Computed values

According to r2SCAN+rVV10, a single Pd adatom on one layer of pseudomorphic Pd on Ru(0001) (remark: the added element's arrangement is assumed) has a distance to the nearest Pd atom (at the easiest hop's saddle) of 2.53 Å, a height above the clean surface's outermost atom (at the easiest hop's saddle) of 2.04 Å, a Bader charge (at the easiest hop's saddle) of 0.00 e and a magnitude of its Hirshfeld spin moment (at the easiest hop's saddle) of 0.00 μB.